According to HSE06 with independent particles, at 589 nm, tetragonal Ca2SnS4 (space group P-4, No. 81) (wavelength: 589) has a n at 589 nm (HSE06, for ħω < direct Eg) of 2.19 and a HSE06 birefringence at 589 nm (if below the direct band gap) of 0.128.
According to HSE06 with independent particles, at 589 nm, Ba2ZrTiO6 (space group Fm-3m) (wavelength: 589) has a n at 589 nm (HSE06, for ħω < direct Eg) of 2.16 and a HSE06 birefringence at 589 nm (if below the direct band gap) of 0.000.